Computed values

compound  method  remark  result
the gas-phase reaction ZrCpMe3 → ZrCpMe2 + Me  a collision-limit estimate on r²SCAN-D4//PBE0-D3(BJ)  not checked against measurements  log10 of the upper limit to the high-pressure-limit rate constant (s⁻¹) at 400 °C -3.6
gas-phase reaction TiCpCl3 → TiCl3 + Cp  a collision-limit estimate on r²SCAN-D4//PBE0-D3(BJ)  not checked against measurements  log10 of the upper limit to the high-pressure-limit rate constant (s⁻¹) at 200 °C -14.7; log10 of the upper limit to the high-pressure-limit rate constant (s⁻¹) at 300 °C -8.7; log10 of the upper limit to the high-pressure-limit rate constant (s⁻¹) at 400 °C -4.6